Computed values

DFT-PBE predicts that CaK₅P₃Sr (No. 119) has an electron effective mass of 0.19 mₑ.
optB88-vdW predicts that a two-dimensional crystal of zirconium nitride chloride (No. 166) (1L) has an electron effective mass of 0.57 mₑ.
PBE+D3(BJ) gives a two-dimensional crystal of ILiO₄ (No. 88) (3 ML) an electron effective mass of 0.81 mₑ.
PBE+D3(BJ) gives a sheet of NiTiCl6 (R3) (1 layer) (remark: doubtful) an electron effective mass of 7.11 mₑ.
PBEsol+D3 predicts that BiInSe₃ (No. 11) has an electron effective mass of 0.17 mₑ.
DFT (LDA) predicts that NaBiSeS (I41md) (remark: doubtful: the k-points may have missed a band edge, or a crossing of bands) has an electron effective mass of 0.12 mₑ.
DFT (r2SCAN) predicts that GaAlTeO6 (P-421m) has an electron effective mass of 0.34 mₑ.
DFT-PBEsol predicts that GeSn2N4 (P21/m) has an electron effective mass of 0.13 mₑ.